{"compound": "zinc-blende InP", "system": "interstitial Li atom, defect charge of +1", "method": "HSE06", "Li-P bond length (4 nearest P atoms) [Å]": 2.55, "harmonic lithium–phosphorus stretch constant for the 4 closest phosphorus atoms [eV/Å²]": 1.1, "Li-In bond length (6 nearest In atoms) [Å]": 3.04, "harmonic lithium–indium stretch constant for the 6 closest indium atoms [eV/Å²]": 1.0}